We ran r2SCAN meta-GGA on SnNi₇ (P6̄m2, #187) (in the Ni₇Ge lattice) and found that its average DOS within approximately ±0.2 eV of the Fermi level is 1.243 states/eV per atom, its near-EF spin polarization is -68.76 % and its largest local spin magnetic moment μ_spin is 0.759 μ_B.
When V₆C₃P (R3, #146) is calculated with DFT (PBEsol), the average DOS within approximately ±0.2 eV of the Fermi level is 0.788 states/eV per atom.